Computed values

Task: estimate the r²SCAN result for the (100) surface of InAl4Sb5 [I-4] (19.7 Å film) (remark: doubtful: it includes the strain energy of another functional's geometry).
Answer: E_surf 0.98 J/m2

Task: estimate the PBEsol result for a (100)-oriented surface of tetragonal La2 Mn2 O3 Se2 [I4/mmm] (d_slab = 6.0 Å) (remark: not the ground state).
Answer: E_surf 0.94 J/m2

Task: estimate the LDA result for a (112̄0)-oriented surface of trigonal C4 Si1 Ti2 W1 [P3m1] (d_slab = 8.1 Å) (remark: doubtful: it includes the strain energy of another functional's geometry).
Answer: E_surf 2.28 J/m2

Task: estimate the PBEsol result for the (110) surface of CdAs2 [Pna21] (9.9 Å film).
Answer: E_surf 0.43 J/m2

Task: estimate the HISS result for a (112̄0)-oriented surface of hexagonal disodium diselenide [P6₃/mmc] (d_slab = 11.6 Å) (remark: doubtful: it includes the strain energy of another functional's geometry).
Answer: E_surf 0.36 J/m2

Q: What does r²SCAN give for a (101̄1)-oriented surface of rhombohedral Ir4 Rh1 [R3̄m] (d_slab = 4.7 Å)?
A: The E_surf is 2.95 J/m2.

Task: estimate the LDA result for the (100) surface of Mg2C3 [C2/m] (14.0 Å film) (remark: doubtful: it includes the strain energy of another functional's geometry).
Answer: E_surf 1.97 J/m2

Task: estimate the BEEF-vdW result for a (101̄0)-oriented surface of hexagonal Ga3 Sr2 Zn6 [P6̄2m] (d_slab = 6.7 Å) (remark: doubtful: it includes the strain energy of another functional's geometry).
Answer: E_surf 0.71 J/m2

Q: What does r²SCAN give for the (001) surface of LaCuO3 [P21/c] (12.5 Å film)?
A: The E_surf is 0.90 J/m2.

Q: What does PET-MAD-S 1.6 (machine-learned potential) give for a (112̄0)-oriented surface of hexagonal As1 Ir1 Zr1 [P6̄m2] (d_slab = 10.8 Å)?
A: The E_surf is 1.61 J/m2.

Task: estimate the HISS result for a (001)-oriented surface of tetragonal Cu2 V1 [I4/mmm] (d_slab = 11.3 Å) (remark: doubtful: it includes the strain energy of another functional's geometry).
Answer: E_surf 1.59 J/m2

Q: What does r²SCAN give for the (100) surface of stishovite (SiO2) [P42/mnm] (8.4 Å film)?
A: The E_surf is 1.34 J/m2.
In experiments on SiO2 (amorphous), the mean surface energy is 0.26 J/m² (296 K, total surface energy (enthalpy), heat of solution).

Task: estimate the LDA result for the (010) surface of B4NP2As [Cm] (4.6 Å film) (remark: doubtful: it includes the strain energy of another functional's geometry).
Answer: E_surf 1.36 J/m2

Q: What does Stillinger-Weber (force field) give for a (110)-oriented surface of tetragonal ordered Cd₀.₅Hg₀.₅Te [I4̄2d] (d_slab = 13.8 Å)?
A: The E_surf is 0.51 J/m2.

Q: What does PET-OMat-S (machine-learned potential) give for a (101̄0)-oriented surface of hexagonal Co1 Ga3 La3 Sn2 [P6̄2m] (d_slab = 19.2 Å)?
A: The E_surf is 0.60 J/m2.

Q: What does PET-OMAD-S (machine-learned potential) give for a (100)-oriented surface of tetragonal Ir1 La1 P2 Ru1 [P4/nmm] (d_slab = 8.4 Å)?
A: The E_surf is 1.35 J/m2.

Q: What does r²SCAN give for a (001)-oriented surface of orthorhombic Br3 Rb2 Tl1 [Immm] (d_slab = 7.2 Å)?
A: The E_surf is 0.23 J/m2.

Q: What does PET-MAD-S 1.6 (machine-learned potential) give for a (110)-oriented surface of cubic Ga1 Ru2 V1 [Fm3̄m] (d_slab = 4.2 Å)?
A: The E_surf is 2.37 J/m2.

Task: estimate the MS-B86bl result for a (112̄0)-oriented surface of rhombohedral Mo1 Pd3 [R3̄m] (d_slab = 8.2 Å) (remark: doubtful: it includes the strain energy of another functional's geometry).
Answer: E_surf 1.95 J/m2

Task: estimate the r2SCAN+SOC result for a (001)-oriented surface of tetragonal Pt8 Ta1 [I4/mmm] (d_slab = 3.9 Å) (remark: doubtful: it includes the strain energy of another functional's geometry).
Answer: E_surf 2.23 J/m2

Task: estimate the PET-MAD-S 1.6 (machine-learned potential) result for a (010)-oriented surface of monoclinic N6 Ti1 Y5 [C2/m] (d_slab = 5.0 Å).
Answer: E_surf 2.37 J/m2

Task: estimate the HISS+SOC result for a (010)-oriented surface of monoclinic Bi1 P1 Sr2 Zn1 [P2₁/m] (d_slab = 6.7 Å) (remark: doubtful: it includes the strain energy of another functional's geometry).
Answer: E_surf 0.76 J/m2

Q: What does HISS give for a (100)-oriented surface of tetragonal Ag2 Cu3 [P4/mmm] (d_slab = 9.7 Å) (remark: doubtful: it includes the strain energy of another functional's geometry)?
A: The E_surf is 1.12 J/m2.

Task: estimate the r²SCAN result for the (110) surface of Zr2NbCN2 [I4/mmm] (9.0 Å film).
Answer: E_surf 1.62 J/m2